First-principles data

1. Cl4Cr2FeInO4, isolated sheet: DFT (LDA) (remark: not the ground state) magnetic moment per atom 0.8 μB/atom
2. AsCeNi [P6_3/mmc, No. 194], (11-20)-oriented surface, 4.0 Å thick layer: DFT-PBEsol magnetic moment per atom 0.3 μB/atom
3. L10 FeNi, (110)-oriented surface, 5.2 Å thick layer: WC magnetic moment per atom 1.8 μB/atom
4. CO2V2 [I-4m2, No. 119], isolated sheet, 1 ML: PBE+D3(BJ) magnetic moment per atom 0.1 μB/atom
5. K2RhF6 (potassium hexafluororhodate(IV)), (10-10) surface slab, thickness ~10 Å, Cs replacing the outermost K atoms: DFT-PBEsol magnetic moment per atom 0.1 μB/atom
6. L11 CoPt, (10-10)-oriented surface, 6.2 Å thick layer: DFT-PBE magnetic moment per atom 1.2 μB/atom
7. CoIr2 [C2/c]: DFT-r2SCAN (remark: doubtful) magnetic moment per atom 0.6 μB/atom
8. Pt3Se8V [P-3m1, No. 164], isolated sheet, 2-layer slab: DFT (LDA) magnetic moment per atom 0.1 μB/atom